First-principles data

| crystal | space group | functional | remark | formation energy [eV/atom] |
|---|---|---|---|---|
| Al$_{2}$B$_{4}$Gd$_{2}$Re$_{3}$ | C2/c, No. 15 | PBE+U | - | -0.1 |
| Ge2InSbTe5 | P3m1 | PBE | doubtful: it includes the strain energy of another functional's geometry | -0.1 |
| O$_{6}$ScTi$_{2}$Y | P2$_{1}$/c, No. 14 | PBE | doubtful: it includes the strain energy of another functional's geometry | -3.0 |
| Br$_{6}$Cs$_{2}$InP | P4/mmm, No. 123 | r2SCAN | - | -1.2 |
| Pt4VSi3 | Pm | PBE | doubtful: it includes the strain energy of another functional's geometry | -0.5 |
| La$_{2}$O$_{6}$PbSn | R$\bar{3}$, No. 148 | SevenNet-l3i5 (machine-learned potential) | - | -2.4 |
| MoReS$_{8}$W$_{2}$ | P3m1, No. 156 | SCAN | doubtful: it includes the strain energy of another functional's geometry | -0.7 |
| Eu$_{3}$Si$_{6}$Tl$_{4}$ | P$\bar{3}$m1, No. 164 | PBE+U | - | 0.0 |
| Br$_{2}$FeO$_{2}$Sr$_{2}$ | I4/mmm, No. 139 | PBE+D3(BJ) | - | -2.2 |
| ZnTiBr6 | R-3 | PBEsol | - | -1.1 |
| CCrMo$_{2}$N$_{2}$ | Imm2, No. 44 | PBEsol | - | -0.3 |
| CRh$_{2}$W$_{2}$ | R$\bar{3}$m, No. 166 | AM05 | doubtful: it includes the strain energy of another functional's geometry | -0.1 |